Computed values

magnesium chromate (MgCrO4) (I41/amd, no. 141) by PBEsol -> average electron effective mass 1.45 m₀